Simulation summary

With HSE06+D3, we obtain for a two-dimensional structure of BSe (Fmm2) (1 layer) an energy of cleavage of 0.21 J m-2.

Calculations on a two-dimensional structure of I$_{2}$S$_{2}$Zr (P-1) (3 layers) with PET-OMAD-S+D3(BJ) (machine-learned potential) yield an energy of cleavage of 0.46 J m-2.